Cd4MgSe5 [R3m] was studied in r²SCAN+rVV10 and r²SCAN, where its largest shear thickness coupling k2 equals 2.8 %, its largest clamped film e31f equals 0.25 C/m² and its largest harvesting figure equals 0.8 GPa.
Within HSE06, Ba3V2S8 [R-3m] is found to have an electronic permittivity of 5.98, a refractive index of 2.44, a birefringence of 0.126, a reflectance below the gap of 0.176 and an electronic polarisability of 49.9 Å³ per formula unit.